Within RPBE, the (001) BeCu₇Ge surface (space group Cm, No. 8) is found to have a Cl adsorption energy (RPBE) of -1.21 eV, an OH adsorption energy using the revised PBE functional of Hammer, Hansen and Nørskov of -1.33 eV and a ΔE(*Cl) − ΔE(*OH) (GGA-RPBE) of 0.12 eV.